Formula, Symmetry, Theory, Result, experiment
orthorhombic BiSbSe3, Pnma, r2SCAN+rVV10, ρ 6.67 g/cm³; energy relative to competing phases 10 meV atom⁻¹; atomisation energy per atom 3.04 eV per atom, -
CsHoSiS4, P212121, r²SCAN, ρ 3.99 g/cm³; energy relative to competing phases -38 meV atom⁻¹, CsHoSiS4 (orthorhombic): density = 4.053 g/cm³ (X-ray density)
cubic K2SiF6, Fm-3m, r2SCAN+rVV10, ρ 2.93 g/cm³; energy relative to competing phases 5 meV atom⁻¹; atomisation energy per atom 4.79 eV per atom, density = 2.66 g/cm³ (cubic)
Y11RhF36, P1, PBE0, ρ 5.22 g/cm³; energy relative to competing phases 82 meV atom⁻¹, -
monoclinic Mg2Te3O8, C2/c, r²SCAN, ρ 4.89 g/cm³; energy relative to competing phases -27 meV atom⁻¹; atomisation energy per atom 4.28 eV per atom, -
Cs2MnBr5, P4/mmm, r2SCAN+rVV10, ρ 4.06 g/cm³; energy relative to competing phases 17 meV atom⁻¹; atomisation energy per atom 3.11 eV per atom, -
TiSnO4, I41md, r²SCAN, ρ 5.66 g/cm³; energy relative to competing phases 49 meV atom⁻¹; atomisation energy per atom 5.74 eV per atom, -
hexagonal Ti3GeN2, P63/mmc, r²SCAN, ρ 5.83 g/cm³; energy relative to competing phases 22 meV atom⁻¹; atomisation energy per atom 6.09 eV per atom; total DOS at the Fermi energy 0.42 per eV per atom, -